DFT results

1. gas-phase formation of MoClF$_5$ and Al(CH$_3$)$_2$F from MoF$_6$ and Al(CH$_3$)$_2$Cl via ligand exchange: ωB97X-D3(BJ) entropy of the singlet transition state for step 2 of 2 relative to the separated reactants at 298 K and 1 bar -164.4 J/(mol K), ZPE correction to the TS enthalpy relative to the isolated reactants (singlet surface, step 2 of 2) 3.9 kJ mol⁻¹
2. gas-phase formation of B(CH$_2$CH$_3$)(CH$_3$)$_2$ and Zn(C$_2$H$_5$)(CH$_3$) from B(CH$_3$)$_3$ and Zn(C$_2$H$_5$)$_2$ via ligand exchange: ωB97X-D3(BJ) entropy of the singlet transition state for step 2 of 2 relative to the separated reactants at 298 K and 1 bar -203.1 J/(mol K), ZPE correction to the TS enthalpy relative to the isolated reactants (singlet surface, step 2 of 2) 9.9 kJ mol⁻¹